DFT results

[EAM (force field)] ZrTi₂W [P4/mmm]: lowest optical phonon at the zone centre (negative if imaginary) = 131.4 cm⁻¹
[MACE-MPA-0+D3(BJ) (machine-learned potential)] NaCd2AlSe3S [Cm]: lowest optical phonon at the zone centre (negative if imaginary) = 44.64 cm⁻¹
[r2SCAN] NiAs-type barium monoxide: lowest optical phonon at the zone centre (negative if imaginary) = 79.17 cm⁻¹
[PBEsol] Cd₃Zn₄Se₇ [R3]: lowest optical phonon at the zone centre (negative if imaginary) = 49.23 cm⁻¹